We ran HSE06@PBE on the (010) orthorhombic CdHgZnTe3 surface (space group No. 44) (9.0 Å thick layer) and found that its calculated Eg^dir is 1.793 eV.